| Formula | Symmetry | Case | Theory | Remark | Initial-state chemical shift of the yttrium 3d binding energy for one atom 3.5 Å from the centre of the defect, referenced to the perfect lattice [eV] | Initial-state chemical shift of the yttrium 3d binding energy for one atom 3.6 Å from the centre of the defect, referenced to the perfect lattice [eV] | Initial-state ΔE_B(Y 3d) w.r.t. perfect crystal (avg. of 2 atoms at r = 3.7 Å from defect center, lower-valued of 2 site types at this r) [eV] | Initial-state Y 3d core-level binding energy shift relative to the pristine crystal, averaged over 4 atoms at 3.7 Å from the defect center (higher value of 2 inequivalent site types at that distance) [eV] | Mean initial-state Y 3d binding energy shift of 2 atoms at 3.8 Å from the defect centre, relative to the pristine crystal [eV] | Mean initial-state Y 3d binding energy shift of 2 atoms at 4.0 Å from the defect centre, relative to the pristine crystal [eV] |
|---|---|---|---|---|---|---|---|---|---|---|
| cubic Y2O3 | Ia-3 | Si on Y's site, charge +1, on the Y site with 6 O at 2.25 to 2.33 Å | DFT (r2SCAN) | such values missed their lab check, which had only other elements | 0.12 | 0.12 | 0.24 | 0.41 | 0.42 | 0.66 |